DFT results

Calculations on a sheet of TiMo3S6Se2 (+2% biaxial strain in its plane) with DFT (PBE) yield a strain energy Es of 9.051 meV/atom and an avg. in-plane σ2D (tension > 0) of 2.417 N/m.
Calculations on GeO4W [P2_13, #198] with HSE06@PBE yield a calculated energy gap of 4.91 eV.